Calculated properties

r2SCAN predicts that an ordered alloy with tin at a site fraction x = 1/8 on the germanium sublattice of germanium (Fd-3m) (neutral Ge7Sn cell of symmetry P-43m, in tension along [111], other stresses relaxed) has a shortest Ge-Ge distance (among the unstrained crystal's neighbours, at the highest stress) of 2.51 Å, a longest Ge-Ge distance (among the unstrained crystal's neighbours, at the highest stress) of 2.90 Å, a shortest Ge-Sn distance (among the unstrained crystal's neighbours, at the highest stress) of 2.66 Å and a longest Ge-Sn distance (among the unstrained crystal's neighbours, at the highest stress) of 2.90 Å.